Calculated properties

DFT (r2SCAN) run on monoclinic In2H2O2SeS [No. 6] finished: total (electronic + ionic) dielectric constant = 9.3
DFT (r2SCAN) run on monoclinic Zn2CdMgBa2Se6 [No. 12], biaxially strained by -1.6% in the (010) plane finished: total (electronic + ionic) dielectric constant = 15.0
DFT-PBEsol run on hexagonal LiIBr2 [No. 194] (remark: doubtful) finished: total (electronic + ionic) dielectric constant = 12.3
DFT-PBEsol run on ZnS [P3m1] finished: total (electronic + ionic) dielectric constant = 8.9 [measured: ZnS (phase not stated): static permittivity 8.4 (low frequency)]
DFT (r2SCAN) run on SnC [P42/mnm], +1% uniaxial strain along [001] (remark: doubtful) finished: total (electronic + ionic) dielectric constant = 12.6
DFT-PBEsol run on CdSnO3 [R3c] (remark: doubtful) finished: total (electronic + ionic) dielectric constant = 16.3
r²SCAN+D3(BJ)-ATM run on orthorhombic SnCa2O4 [No. 55], external pressure of 12 GPa finished: total (electronic + ionic) dielectric constant = 9.7
DFT-PBEsol run on orthorhombic Be4CdS2Se3 [No. 44], ε_[010] = +3%, uniaxial finished: total (electronic + ionic) dielectric constant = 9.0
DFT-PBEsol run on CsH [R3m] finished: total (electronic + ionic) dielectric constant = 8.8
DFT-PBEsol run on MgGa2O3Se [P1] finished: total (electronic + ionic) dielectric constant = 9.0
GAM run on CuAlS2 [P63/mmc], -1.2% uniaxial strain along [11-20] (remark: doubtful: the result may have an error that comes from the set-up or the analysis) finished: total (electronic + ionic) dielectric constant = 10.8 [measured: unstrained CuAlS2 (I-42d): static permittivity 7]
DFT (r2SCAN) run on rhombohedral MoLa6O12 [No. 148], external pressure of 4 GPa finished: total (electronic + ionic) dielectric constant = 25.9
DFT-PBEsol run on rhombohedral KN3 [No. 166] finished: total (electronic + ionic) dielectric constant = 4.5 [measured: KN3 (I4/mcm): static permittivity 6.9]
DFT (r2SCAN) run on tetragonal Hg2SiS4 [No. 82] finished: total (electronic + ionic) dielectric constant = 15.7
DFT-PBEsol run on tetragonal PdRb2H2 [No. 139] (remark: doubtful) finished: total (electronic + ionic) dielectric constant = 10.0
DFT (r2SCAN) run on CsVOBr4 [C2] (remark: doubtful) finished: total (electronic + ionic) dielectric constant = 6.8
DFT (r2SCAN) run on B3P2Sb [Imm2] (remark: doubtful) finished: total (electronic + ionic) dielectric constant = 10.1
DFT-PBEsol run on trigonal CaSr2Te3 [No. 164] finished: total (electronic + ionic) dielectric constant = 11.9
DFT (r2SCAN) run on triclinic AlAcLi2TeSe2S [No. 1] finished: total (electronic + ionic) dielectric constant = 14.0
r²SCAN+D4 run on rhombohedral Mg2SrTeO6 [No. 148], external pressure of 7.5 GPa finished: total (electronic + ionic) dielectric constant = 10.5
DFT (r2SCAN) run on orthorhombic K3F2Br [No. 71] finished: total (electronic + ionic) dielectric constant = 5.2
DFT-PBEsol run on monoclinic ZnCdMgSe3 [No. 8] (remark: doubtful) finished: total (electronic + ionic) dielectric constant = 9.4
DFT-PBEsol run on Mg2GeO4 [Cmc21] finished: total (electronic + ionic) dielectric constant = 19.8
r²SCAN+D3(BJ) run on vacancy-ordered double perovskite HfCs2Br6, initial space group: Fm-3m finished: total (electronic + ionic) dielectric constant = 6.1
DFT-PBEsol run on orthorhombic Ga2STe2 [No. 44] finished: total (electronic + ionic) dielectric constant = 13.1
DFT-PBEsol run on rhombohedral NbCsBr6 [No. 166], constrained to the CsNbCl6 lattice (remark: doubtful) finished: total (electronic + ionic) dielectric constant = 17.4
DFT (r2SCAN) run on rhombohedral ordered Cd0.25Mg0.75S [No. 166] finished: total (electronic + ionic) dielectric constant = 17.5
r²SCAN+D3(BJ) run on GaAsO4 [F-43m] finished: total (electronic + ionic) dielectric constant = 5.0
DFT-PBEsol run on tetragonal PdCs2H4 [No. 136], ε_[001] = +2.4%, uniaxial finished: total (electronic + ionic) dielectric constant = 6.3
DFT (r2SCAN) run on monoclinic SrBa4N2S2 [No. 12] (remark: doubtful) finished: total (electronic + ionic) dielectric constant = 22.8
DFT-PBEsol run on orthorhombic La4O4TeS [No. 65], biaxially strained by -0.8% in the (100) plane finished: total (electronic + ionic) dielectric constant = 36.3
DFT-PBEsol run on tetragonal Ga2CS [No. 122] finished: total (electronic + ionic) dielectric constant = 12.9